DFT results

bare W(110) vs. amorphous Si3N4, NH2 and NH densities 4.3 and 4.3 nm⁻², initial uptake of tetrakis(dimethylamido)hafnium after the inhibitor p-toluidine (100 Pa; a layer with a one-molecule gap in each cell wherever it stays), precursor supplied at 10 Pa
functional: transition-state theory on r2SCAN+rVV10 (no better than guessing on published processes)
remark: this method missed its lab check on sticking probabilities; first steps on ideal surfaces, not a film's selectivity; one patch of a glass that a learned potential made; the slab has a lower form; this approach missed its lab check on selectivity; uptake on W(110) may be too low
log10 of the uptake rate on W(110) over that on Si3N4 (150 °C): 0.5
log10 of the uptake rate on W(110) over that on Si3N4 (250 °C): 0.2
log10 of the uptake rate on W(110) over that on Si3N4 (350 °C): 0.1